DFT results

Mg2TiGeO6 [C2/m] (1 + 1 superlattice) was studied in SCAN (remark: doubtful: it includes the strain energy of another functional's geometry), where its formation energy per atom equals -2.74 eV per atom. tetragonal RuIn2 [P4/mmm, #123] was studied in DFT (PBEsol), where its electronic density of states near the Fermi level (within about 0.4 eV) equals 0.484 states/eV per atom. monoclinic HfNbSi2C4 [Pm, #6] (superlattice period 1 + 1) was studied in DFT (PBEsol), where its electronic density of states near the Fermi level (within about 0.4 eV) equals 0.293 states/eV per atom. monoclinic Ir3NiAu [P2/m, #10] (superlattice period 1 + 1) was studied in PBEsol+DMFT, where its computed VBM–CBM gap equals 0.00 eV. Within DFT (r2SCAN), Cs5KAs2 [P-6m2] is found to have a formation energy per atom of -0.42 eV per atom. Within TM, tetragonal WMoRuRh [P4/mmm, #123] (superlattice period 4 + 4) (remark: doubtful: it includes the strain energy of another functional's geometry) is found to have a formation energy per atom of -0.05 eV per atom. A 2D form of neptunyl(VI) fluoride (2L, parallel orientation, O eclipsing O) was studied in hybrid DFT (HSE06), where its E_vac − E_CBM equals 6.06 eV. monoclinic Zn2InGaP2O2 [Pm, #6] (superlattice period 1 + 1) was studied in DFT (PBEsol), where its atomic volume equals 16.6 Å³ per atom. CoSiGe [P4/nbm] (2 + 2 superlattice) was studied in SevenNet-l3i5 (machine-learned potential), where its G_Hill equals 50.00 GPa, its VRH-averaged elastic modulus E equals 134.3 GPa, its Poisson's ratio (Hill) equals 0.343, its longitudinal sound speed in the polycrystalline material equals 5.623 km s⁻¹, its isotropic aggregate VS equals 2.749 km s⁻¹ and its Debye temperature from elastic constants equals 387.5 K. hexagonal Zr2CuP2 [P6_3/mmc, #194] was studied in AM05, where its electronic density of states near the Fermi level (within about 0.4 eV) equals 0.454 states/eV per atom. Within PET-OMat-S (machine-learned potential), tetragonal MgCdCo2Ni2In2 [P-4m2, #115] (superlattice period 1 + 1) is found to have a compression modulus of 112 GPa. Within WC, A-neodymium(III) oxide (remark: doubtful) is found to have a computed VBM–CBM gap of 0.00 eV. In experiments on it, the band gap is 4.6 eV. A 2D form of ordered Sn0.5Ge0.5Te (bilayer, parallel stacking, Sn over Te) was studied in vdW-DF2 (remark: doubtful: the gap is so narrow that the bands may be crossed or inverted), where its computed VBM–CBM gap equals 0.06 eV. Within hybrid DFT (HSE06), orthorhombic NbVC2 [Pmmm, #47] (superlattice period 3 + 3) is found to have an atomic volume of 9.9 Å³ per atom. Pt2Ag [P-3m1] was studied in hybrid DFT (HSE06), where its compression modulus equals 201 GPa. trigonal Hf2Nb2C2SeS [P3m1, #156] (superlattice period 2 + 2) was studied in DFT (r2SCAN), where its formation energy per atom equals -1.18 eV per atom.